DFT results

crystal, space group, case, method, remark, result
Heusler TiCo2Al, Fm-3m, +1.2% biaxial strain in the (001) plane, DFT-PBEsol, without LO-TO splitting, highest Γ-point phonon frequency 357 1/cm
cadmium tin sulfide Cd2SnS4, "I-42m, no. 121", -, TASK, -, me* 0.36 m_0
BiCa2O6Sb, "R3, no. 146", -, G0W0+BSE, -, Eb^exc of the direct-exciton ground state 0.485 eV; photon energy of the first optically allowed exciton resonance 3.578 eV; real part of the complex refractive index at 589 nm with excitonic effects 2.240
lithium cobalt silicide LiCo2Si, "Fm-3m, no. 225", -, DFT-r2SCAN, without LO-TO splitting, highest Γ-point phonon frequency 554 1/cm
Ga3AlN4, I-42m, -, DFT-PBEsol, -, volume 11.1 A^3/atom
ordered GaP0.8Sb0.2, "R3m, no. 160", -, DFT-r2SCAN, without LO-TO splitting, highest Γ-point phonon frequency 379 1/cm
C2FeN2SSe, "Cm, no. 8", -, r2SCAN+rVV10, not the ground state, magnetic moment 0.57 μB per atom
barium strontium magnesium phosphide BaSrMgP2, "Cm, no. 8", -, DFT-HSE06, doubtful: it includes the strain energy of another functional's geometry, alloy formation enthalpy from the Cmc21 parent compounds Ba2MgP2 and Sr2MgP2 8.714 meV atom⁻¹
LaAg2Al2, I4/mmm, on the lattice of LaAg2Sn2, DFT (LDA), -, density of electronic states g(E) within roughly 0.2 eV on either side of the Fermi level 0.828 states/eV per atom
cadmium cobalt phosphide CdCo2P2, "I4/mmm, no. 139", ε_biax = +1.5% in the (100) plane, DFT-HSE06, -, lowest zone-center optical phonon frequency (negative if imaginary) 116.3 1/cm
ordered Hf1.5Ti0.5Rh, "P4/mmm, no. 123", -, WC, -, density of electronic states g(E) within roughly 0.2 eV on either side of the Fermi level 0.886 states/eV per atom
BrCl2H3I3K3, "P1, no. 1", -, PBE0, doubtful: it includes the strain energy of another functional's geometry, alloy formation enthalpy from the Pm parent compounds KHClI and KHBrI 0.091 meV atom⁻¹
CCl2La2, "P-3m1, no. 164", -, HSE06+D3(BJ), -, c13 21.28 GPa; c33 45.83 GPa; c44 15.46 GPa; VRH Poisson's ratio 0.278
Co2N, Pnnm, -, BLYP, -, computed band-gap energy 0.00 eV
strontium gallium phosphide SrGaP, "P4/nmm, no. 129", -, MACE-MPA-0 (machine-learned potential), -, lowest zone-center optical phonon frequency (negative if imaginary) -40.81 1/cm
Al5P4Sb, Imm2, -, AM05, -, computed Eg^dir 0.532 eV
Ga3Al2N4P, Cm, -2% biaxial strain in the (010) plane, DFT-PBEsol, -, volume 12.0 A^3/atom
Al4N3P, "Cm, no. 8", -, PET-OMat-S (machine-learned potential), -, Hill-averaged shear modulus GH 82.64 GPa; VRH-averaged elastic modulus E 207.9 GPa; VRH Poisson's ratio 0.258; Vickers hardness (empirical model) 12.48 GPa; longitudinal sound speed in the polycrystalline material 9.306 km s⁻¹; S-wave velocity of the polycrystalline material 5.317 km s⁻¹
scandium niobium tin germanide Sc4Nb4Sn3Ge, "I4mm, no. 107", -, DFT-r2SCAN, -, volume 21.0 A^3/atom
Ba2LiMgAu4Zn4, C2/m, -, DFT-r2SCAN, -, E_form -0.55 eV/atom
MgS3Se3Zn5, "P3m1, no. 156", -, DFT-HSE06, -, computed Eg^dir 2.738 eV
BeAg2GeO4, I-4, -, MACE-MPA-0 (machine-learned potential), -, lowest zone-center optical phonon frequency (negative if imaginary) 52.81 1/cm
Hf2PdPt3, P4mm, on the lattice of Hf2PdAu3, MS-B86bl, -, density of electronic states g(E) within roughly 0.2 eV on either side of the Fermi level 0.578 states/eV per atom
TiTaMo2 intermetallic, "F-43m, no. 216", -, DFT-PBEsol, without LO-TO splitting, highest Γ-point phonon frequency 270 1/cm
InAl5P6, C222, -, DFT-PBEsol, -, computed Eg^dir 1.529 eV
Pt2Pd2Mg intermetallic, "Immm, no. 71", -, PET-OMat-S (machine-learned potential), without LO-TO splitting, highest Γ-point phonon frequency 271 1/cm
calcium aluminum bismuth oxide Ca2AlBiO6, "R3, no. 146", -, MS-PBEl, -, computed Eg^dir 2.212 eV
titanium aluminum germanide Ti4AlGe, "I422, no. 97", -, DFT-PBEsol, -, lowest zone-center optical phonon frequency (negative if imaginary) 89.44 1/cm
MgZr2Zn, P4/mmm, -, PET-MAD-S 1.6 (machine-learned potential), -, E_form -0.07 eV/atom
In6Al2Sb5As3, Cm, -, DFT-HSE06, -, volume 30.9 A^3/atom
GeMg2N4Sn, "Pmn2_1, no. 31", -, r2SCAN+D3(BJ)-ATM, doubtful, directionally averaged hole effective mass (harmonic mean) 0.746 m_0
AlB2GaP4, "Amm2, no. 38", ε_biax = -2% in the (001) plane, revM06, -, volume 15.2 A^3/atom